First-principles data

| Crystal | Space group | Case | Functional | Remark | Result |
|---|---|---|---|---|---|
| cubic GaAs | - | Se at the As position complexed with a vacant Ga site, charge 0, spin 1, about Cs symmetry, nucleus: Ga with 4 As at 2.46 to 2.48 Å, 4.52 Å from the atom with the most spin, mean of 2 alike | r2SCAN on HSE06 geometries | the ground state is unsure | net spin on the atom (in its Voronoi cell) 0.030 electrons |
| diamond cubic Si | Fd-3m | Te on Si's site next to interstitial F, charge 0, spin 1/2, about C3v symmetry, nucleus: F with 1 Si at 1.72 Å, part of the defect, 6.02 Å from the atom with the most spin | PBEsol on HSE06 geometries | the cell is far too small for this state; sensitive to the k-mesh | net spin on the atom (in its Voronoi cell) 0.002 electrons |
| beta-Ga2O3 | C2/m | Ti at the Ga position complexed with a vacant Ga site, charge +1, spin 1/2, on the Ga site with 4 O at a mean 1.84 Å and the Ga site with 4 O at a mean 1.84 Å, about C2 symmetry, nucleus: Ti with 6 O at 1.86 to 2.05 Å, part of the defect, 3.67 Å from the atom with the most spin | PBEsol on HSE06 geometries | the ground state is unsure; may be spin-contaminated | net spin on the atom (in its Voronoi cell) 0.017 electrons |
| Hf1 O4 Si1 | I41/amd | La at the Hf position complexed with a H interstitial defect, charge +2, spin 1, about C1 symmetry, nucleus: Hf with 8 O at 2.03 to 2.30 Å, 2.09 Å from the atom with the most spin | HSE06 | the defect's images may have set the spin's place | net spin on the atom (in its Voronoi cell) -0.013 electrons; net s spin on the atom (in its PAW sphere) -0.001 electrons; net p spin on the atom (in its PAW sphere) -0.001 electrons; net d spin on the atom (in its PAW sphere) -0.012 electrons |
| 2H-AlN | - | Zn at the Al position complexed with a H interstitial defect, charge -1, spin 1/2, about Cs symmetry, nucleus: N with 3 Al at 1.84 to 1.88 Å, 1 Zn at 2.04 Å and 1 H at 2.07 Å, 2.07 Å from the atom with the most spin, mean of 2 alike | r2SCAN on HSE06 geometries | this charge is never the stable one | net spin on the atom (in its Voronoi cell) 0.084 electrons |
| zinc-blende SiGe | - | Zn at the Si position, an ordered alloy, charge -1, spin 1/2, about Cs symmetry, nucleus: Ge with 3 Si at 2.38 to 2.41 Å and 1 Zn at 2.39 Å, 3.93 Å from the atom with the most spin, mean of 2 alike | DD-PBE0 on HSE06 geometries | probably depends on the cell's size | net spin on the atom (in its Voronoi cell) 0.026 electrons |
| Hf1 O4 Zr1 | Pc | La at the Zr position complexed with Y at the Zr position, polar orthorhombic phase, Hf and Zr in alternate (001) planes, charge -1, spin 1/2, about C1 symmetry, nucleus: Y with 8 O at 2.14 to 2.92 Å, part of the defect, 2.23 Å from the atom with the most spin | HSE06 | this charge is never the stable one | net spin on the atom (in its Voronoi cell) -0.007 electrons; net s spin on the atom (in its PAW sphere) -0.002 electrons; net p spin on the atom (in its PAW sphere) -0.003 electrons; net d spin on the atom (in its PAW sphere) -0.008 electrons; net f spin on the atom (in its PAW sphere) 0.001 electrons |
| β-Si3N4 | - | C at the Si position complexed with Ti at the Si position, charge -3, spin 1/2, about C1 symmetry, nucleus: Si with 4 N at 1.65 to 1.75 Å, 3.08 Å from the atom with the most spin | PBEsol on HSE06 geometries | - | net spin on the atom (in its Voronoi cell) 0.006 electrons |
| corundum (Al2O3) | - | C at the O position complexed with Mg at the Al position, charge 0, spin 1/2, about C1 symmetry, nucleus: Al with 6 O at 1.83 to 1.98 Å, 2.88 Å from the atom with the most spin | PBEsol on HSE06 geometries | - | net spin on the atom (in its Voronoi cell) 0.007 electrons |
| monoclinic HfO2 | - | S at the O position complexed with Ta at the Hf position, charge -1, spin 1, on the O site with 3 Hf at a mean 2.08 Å, about C1 symmetry, nucleus: Hf with 6 O at 2.03 to 2.26 Å and 1 S at 2.53 Å, 3.49 Å from the atom with the most spin | r2SCAN on HSE06 geometries | - | net spin on the atom (in its Voronoi cell) 0.017 electrons |
| 4H-SiC | - | Ti at the Si position complexed with a C interstitial, 4H polytype, charge -1, spin 1/2, on the quasi-cubic site of Si, about Cs symmetry, nucleus: Si with 4 C at 1.71 to 1.87 Å, 1.71 Å from the atom with the most spin | r2SCAN on HSE06 geometries | - | net spin on the atom (in its Voronoi cell) 0.006 electrons |
| alpha-quartz SiO2 | P3221 | Ir at the Si position, charge -2, spin 1/2, about C1 symmetry, nucleus: Si with 4 O at 1.58 to 1.65 Å, 2.96 Å from the atom with the most spin | PBEsol on HSE06 geometries | - | net spin on the atom (in its Voronoi cell) 0.000 electrons |
| diamond-cubic Ge | Fd-3m | Ta on Ge's site, at the measured lattice, charge -1, spin 1, about Td symmetry, nucleus: Ta with 4 Ge at 2.52 Å, part of the defect and with the most spin | HSE06 | - | net spin on the atom (in its Voronoi cell) 1.444 electrons; net s spin on the atom (in its PAW sphere) 0.252 electrons; net p spin on the atom (in its PAW sphere) -0.002 electrons; net d spin on the atom (in its PAW sphere) 1.098 electrons; net f spin on the atom (in its PAW sphere) -0.001 electrons |
| rutile TiO2 | P42/mnm | Tc at the Ti position, charge +1, spin 1, about C2 symmetry, nucleus: Ti with 6 O at 1.93 to 1.99 Å, 3.58 Å from the atom with the most spin, mean of 2 alike | r2SCAN on HSE06 geometries | - | net spin on the atom (in its Voronoi cell) 0.018 electrons |
| wurtzite GaN | P63mc | B at the Ga position complexed with P at the N position, charge +1, spin 1/2, about Cs symmetry, nucleus: P with 1 B at 2.15 Å and 3 Ga at 2.25 to 2.26 Å, part of the defect and with the most spin | r2SCAN on HSE06 geometries | this charge is never the stable one | net spin on the atom (in its Voronoi cell) 0.304 electrons |
| monoclinic ZrO2 | - | W at the Zr position, charge +1, spin 1/2, about C1 symmetry, nucleus: Zr with 7 O at 2.04 to 2.27 Å, 3.33 Å from the atom with the most spin | PBEsol on HSE06 geometries | - | net spin on the atom (in its Voronoi cell) 0.002 electrons |